DFT results

GeH(OH)2-GeH3 as a germanium cluster model, Ge-Ge bond oxidized by H2O2(aq) with NH3(aq), 3 further explicit waters, etchant at 1 mol/L, its parts already together, multistep oxidation
functional: ωB97M-V/C-PCM//B3LYP-D4
remark: this method missed its lab check; in ωB97M-V/SMD it lies below a neighboring minimum, so is no barrier from that side
Gibbs energy of activation for TS1 measured from the separated reactants (Ge-O formation and H transfer, 25 °C): 43.7 kJ/mol

six-coordinate site of α-AlF3(01-12), reaction Al* + 3 F* + 3 SiCl4(g) → Al vacancy + AlCl3(g) + 3 SiFCl3(g) at a top Al atom (originally bonded to 6 F), 1.92 nm² cell
functional: r²SCAN+rVV10
remark: this method missed its lab check on which materials etch
net reaction energy per atom removed: 4.80 eV

CF2 adsorbed on Pt(111)
functional: rev-vdW-DF2
minimum adsorbate–surface C–Pt distance: 2.04 angstrom
intra-adsorbate F–C bond length: 1.35 angstrom

tetragonal niobium trialuminide in I4/mmm, D022 structure, in uniaxial strain normal to (001), lateral lattice held
functional: DFT (r2SCAN)
remark: past the first instability in r2SCAN
Cauchy stress at 18% tensile strain: 30.4 GPa
Cauchy stress at 21% tensile strain: 31.7 GPa
Cauchy stress at 24% tensile strain: 32.1 GPa
Cauchy stress at 27% tensile strain: 31.9 GPa
Cauchy stress at 30% tensile strain: 31.1 GPa

amorphous Si2N2O terminated with 1.7 NH2, 3.4 OH and 3.4 NH groups per nm², etch step (*NH)2(*O)Si(OH) + HF(g) + HF(g) → (*NH)(*O)SiF(OH) + *NH2 + HF(g) (HF breaking the Si-N back bond, with a second HF as the proton's relay), at the Si that starts bonded to O at 1.62, O at 1.66, N at 1.70 and N at 1.73 Å, whose 1.73 Å bond breaks, 1.18 nm² cell
functional: r²SCAN+rVV10
remark: this method missed its lab check on barriers; a higher saddle may lie on the way; its edge-sharing tetrahedra may be unusually reactive; one patch of a glass that a learned potential made; one site of one small amorphous model; the surface is metastable, as it has a lower form
forward barrier from the adsorbed state: 0.84 eV
transition-state energy relative to the separated reactants: -0.94 eV
reverse activation barrier with respect to the adsorbed final state: 0.91 eV

reaction SiI3OC(CH3)(CHC(CH3)(O))* → SiI2OC(CH3)(CHC(CH3)(O))* + I* at the Ni/Si-terminated NiSi(010) surface, with lattice constants b < a < c
functional: harmonic transition-state theory on optB88-vdW//rev-vdW-DF2
remark: the same calculation in rev-vdW-DF2 missed its lab check on barriers; the barrier may be too low, as DFT didn't follow the whole path; it probably has a faster way to split
log₁₀(k_−1/s⁻¹), reverse step, per site with θ = 1 for each reacting adsorbate, T = 300 °C: -3.1
log10 of the reaction probability per incident gas molecule at 300 °C: 0.0

α-Al2O3 in R-3c, Pb on Al's site, net spin 1 μB at charge 0 and 0 μB at charge -1
functional: hybrid DFT (HSE06)
remark: such values missed their lab check
ΔE_rel at q = 0, initial geometry q = -1: 1.26 eV
Huang–Rhys factor in charge state 0, starting from the geometry of charge state -1: 27
ħω_eff, charge state q = 0, along the 0/-1 configuration coordinate: 37 meV
ΔE_rel at q = -1, initial geometry q = 0: 1.35 eV
Huang–Rhys factor in charge state -1, starting from the geometry of charge state 0: 30
ħω_eff, charge state q = -1, along the 0/-1 configuration coordinate: 37 meV

ordered Hf0.5Zr0.5O2 in Pc, nearest-neighbor Ta_Hf–Mg_Hf pair, polar orthorhombic phase, Hf and Zr in alternate (001) planes, charge -2, spin 1/2, about C1 symmetry, nucleus: O with 1 Ta at 2.05 Å, 1 Zr at 2.13 Å and 1 Hf at 2.16 Å, 2.05 Å from the atom with the most spin
functional: r²SCAN on HSE06 geometries
¹⁷O quadrupolar coupling constant CQ: 2.40 MHz
spin density integrated over the atom's Voronoi cell: 0.037 electrons